Calculated properties

We ran r²SCAN with HSE06 band edges on Hf(Zr) in HfZrO4 (space group No. 2) (at the chemical potential limit most favorable to the defect) (remark: further charges may be stable) and found that its formation energy at the VBM for charge state 0 is 0.00 eV.
We ran r²SCAN with HSE06 band edges on interstitial O in BaNbSbO6 (space group P-31c) (in the growth that favours it most) and found that its formation energy at the VBM for charge state +3 is -1.16 eV and its formation energy at the VBM for charge state +1 is 0.87 eV.
When S(O) in lithium niobite (LiNbO2) (at the chemical potential limit most favorable to the defect) is calculated with r²SCAN with HSE06 band edges, the formation energy at the VBM for charge state 0 is 1.69 eV.
We ran r²SCAN with HSE06 band edges on Ta(i) in M'-YTaO4 (space group No. 13) (at the chemical potential limit most favorable to the defect) and found that its formation energy at the VBM for charge state +1 is 0.33 eV.
When N(O) in SrCa4O5 (space group No. 12) (growth environment most conducive to this defect, lattice site 2c (0, 0, 0.5)) is calculated with r²SCAN with HSE06 band edges, the formation energy at the VBM for charge state +2 is -0.41 eV.
When interstitial Mg in bridgmanite (MgSiO3) (space group Pnma) (in the growth that favours it most) is calculated with r²SCAN with HSE06 band edges (remark: further charges may be stable), the formation energy at the VBM for charge state +1 is 3.84 eV and the formation energy at the VBM for charge state 0 is 7.72 eV.
We ran r²SCAN with HSE06 band edges on Gd(Ba) in hexagonal BaTiO3 (space group No. 194) (Wyckoff position 4f (1/3, 2/3, 0.1), most favorable growth conditions for the defect) (remark: further charges may be stable; The perfect crystal gains by a distortion that a defect or a carrier set off in another calculation, so it is probably unstable at 0 K, and these numbers are for the undistorted form) and found that its formation energy at the VBM for charge state +1 is -2.85 eV.
When Co(Sb) in Ca2Sb2O7 (space group No. 74) (Wyckoff position 4d (0.25, 0.25, 0.75), growth conditions most favorable for the defect) is calculated with r²SCAN with HSE06 band edges (remark: further charges may be stable), the formation energy at the VBM for charge state +3 is 1.30 eV, the formation energy at the VBM for charge state +2 is 1.33 eV, the formation energy at the VBM for charge state +1 is 1.14 eV, the formation energy at the VBM for charge state 0 is 2.00 eV, the formation energy at the VBM for charge state -1 is 3.27 eV and the formation energy at the VBM for charge state -2 is 5.72 eV.
We ran r²SCAN+rVV10 with HSE06 band edges on C(P) in BaMg2P2 (space group No. 164) (at the chemical potential limit most favorable to the defect) and found that its formation energy at the VBM for charge state +3 is 2.35 eV.
When interstitial O in geikielite (MgTiO3) (space group R-3) (in the growth that favours it most) is calculated with r²SCAN with HSE06 band edges (remark: further charges may be stable), the formation energy at the VBM for charge state +4 is -0.32 eV, the formation energy at the VBM for charge state +3 is -0.15 eV and the formation energy at the VBM for charge state +2 is 0.77 eV.
When Eu on Sr's site in SrMg3SiN4 (space group I41/a) (in the growth that favours it most) is calculated with r²SCAN with HSE06 band edges, the formation energy at the VBM for charge state 0 is 0.04 eV.
When Cl on O's site in BaTi4O9 (space group Pmmn) (site 4e at 0.25 0.6 0.94, in the growth that favours it most) is calculated with r²SCAN with HSE06 band edges (remark: further charges may be stable), the formation energy at the VBM for charge state +1 is -1.62 eV.
When V(N) in Ba2GaGeN (space group No. 11) (at the chemical potential limit most favorable to the defect) is calculated with r²SCAN+rVV10 with HSE06 band edges (remark: further charges may be stable), the formation energy at the VBM for charge state +2 is 0.41 eV, the formation energy at the VBM for charge state +1 is -0.03 eV and the formation energy at the VBM for charge state 0 is 0.34 eV.
We ran r²SCAN with HSE06 band edges on K(i) in monoclinic ZrO2 (at the chemical potential limit most favorable to the defect) (remark: further charges may be stable) and found that its formation energy at the VBM for charge state +1 is 1.13 eV and its formation energy at the VBM for charge state 0 is 5.63 eV.
When Cl(O) in KAgO (space group No. 139) (at the chemical potential limit most favorable to the defect) is calculated with r²SCAN with HSE06 band edges, the formation energy at the VBM for charge state +1 is 0.90 eV.
We ran r²SCAN with HSE06 band edges on interstitial Ba in Ba4Zr3O10 (space group I4/mmm) (in the growth that favours it most) (remark: further charges may be stable) and found that its formation energy at the VBM for charge state +2 is -4.08 eV.
We ran r²SCAN with HSE06 band edges on W(Ta) in ScTaO4 (space group No. 30) (at the chemical potential limit most favorable to the defect) (remark: further charges may be stable) and found that its formation energy at the VBM for charge state +1 is -3.37 eV, its formation energy at the VBM for charge state 0 is 0.47 eV, its formation energy at the VBM for charge state -1 is 4.97 eV, its formation energy at the VBM for charge state -2 is 9.78 eV and its formation energy at the VBM for charge state -3 is 15.68 eV.
We ran r²SCAN with HSE06 band edges on La on Ba's site in BaSn2O3 (space group C2/c) (in the growth that favours it most) (remark: further charges may be stable) and found that its formation energy at the VBM for charge state +1 is -0.27 eV and its formation energy at the VBM for charge state 0 is 1.35 eV.
When Co(Y) in YVO4 (space group No. 63) (at the chemical potential limit most favorable to the defect) is calculated with r²SCAN with HSE06 band edges, the formation energy at the VBM for charge state +2 is -0.81 eV and the formation energy at the VBM for charge state +1 is -0.09 eV.
We ran r²SCAN with HSE06 band edges on Al on Ti's site in CaTi2O5 (space group Pbam) (site 4e at 0 0 0.24, in the growth that favours it most) (remark: further charges may be stable) and found that its formation energy at the VBM for charge state 0 is 1.63 eV and its formation energy at the VBM for charge state -1 is 2.76 eV.
We ran r²SCAN+rVV10 with HSE06 band edges on O vacancy in Ba4O3 (space group P-43m) (in the growth that favours it most) (remark: further charges may be stable) and found that its formation energy at the VBM for charge state -1 is 0.30 eV.
When S(N) in beta-Ge3N4 (space group No. 176) (lattice site 6h, frac. coords 0.33 0.3 0.25, host decomposition products as atomic reservoirs) is calculated with r²SCAN with HSE06 band edges (remark: further charges may be stable), the formation energy at the VBM for charge state +1 is 0.08 eV.
We ran r²SCAN with HSE06 band edges on Li(i) in open-framework Si (Si24) (at the chemical potential limit most favorable to the defect) and found that its formation energy at the VBM for charge state +1 is -0.45 eV and its formation energy at the VBM for charge state 0 is 0.56 eV.
When Cl on O's site in BaZn2O3 (space group Immm) (site 2c at 0.5 0.5 0, in the growth that favours it most) is calculated with r²SCAN with HSE06 band edges (remark: further charges may be stable), the formation energy at the VBM for charge state +1 is 0.05 eV.
When C(O) in orthorhombic Ba2SiO4 (space group No. 62) (growth environment most conducive to this defect, lattice site 4c (0.49, 0.25, 0.58)) is calculated with r²SCAN with HSE06 band edges, the formation energy at the VBM for charge state +4 is -5.98 eV, the formation energy at the VBM for charge state +3 is -3.81 eV and the formation energy at the VBM for charge state +1 is 0.47 eV.
When Gd(Dy) in Dy3CuGeSe7 (space group No. 173) (at the chemical potential limit most favorable to the defect) is calculated with r²SCAN with HSE06 band edges, the formation energy at the VBM for charge state 0 is -0.04 eV.
We ran r²SCAN with HSE06 band edges on Cl(O) in gamma-Ba4Ta2O9 (space group No. 176) (Wyckoff 12i, x = 0.11, y = 0.36, z = 0.61, growth conditions giving the defect its lowest formation energy) (remark: further charges may be stable) and found that its formation energy at the VBM for charge state +1 is -2.18 eV.
When K(i) in K3P6N11 (space group No. 213) (μi fixed by the host's decomposition phases) is calculated with r²SCAN with HSE06 band edges, the formation energy at the VBM for charge state +1 is -1.64 eV.
We ran r²SCAN+rVV10 with HSE06 band edges on Gd(In) in CuAu-ordered InAlAs2 (space group No. 115) (at the chemical potential limit most favorable to the defect) and found that its formation energy at the VBM for charge state 0 is 1.95 eV.
We ran r²SCAN with HSE06 band edges on Nb(Hf) in monoclinic HfO2 (at the chemical potential limit most favorable to the defect) and found that its formation energy at the VBM for charge state +1 is -3.37 eV, its formation energy at the VBM for charge state 0 is 0.44 eV, its formation energy at the VBM for charge state -1 is 4.90 eV, its formation energy at the VBM for charge state -2 is 10.55 eV and its formation energy at the VBM for charge state -3 is 16.44 eV.
We ran r²SCAN with HSE06 band edges on vanadium on the Bi site in tetragonal scheelite BiVO4 (at the chemical potential limit most favorable to the defect) and found that its formation energy at the VBM for charge state +2 is -1.07 eV, its formation energy at the VBM for charge state +1 is 0.22 eV, its formation energy at the VBM for charge state 0 is 1.86 eV and its formation energy at the VBM for charge state -1 is 4.10 eV.
We ran r²SCAN+rVV10 with HSE06 band edges on Y(Th) in ThNI (space group No. 129) (at the chemical potential limit most favorable to the defect) (remark: further charges may be stable) and found that its formation energy at the VBM for charge state +2 is -0.07 eV.